DFT results

crystal, system, method, remark, initial-state O 1s binding-energy shift (relative to its element's mean in the defect-free film) [eV], initial-state O 1s binding-energy shift (relative to the same atom without the defect) [eV]
amorphous InGaZnO4 cooled from the melt at 3 K/ps, "O atom (bonded to 2 Ga and 1 Zn; 2.61 Å from the defect) at interstitial H (charge -1; as H on metal; nearest metals Zn at 1.8 Å, Zn at 2.0 Å, Ga at 2.0 Å, Ga at 2.8 Å and Zn at 3.1 Å)", r2SCAN, "not checked against measurements; a learned potential made the glass; usually not the lowest form at this charge; without the cell's charged background, about 0.2 eV higher per unit of positive charge; with the core hole its sign may differ", -0.21, -0.25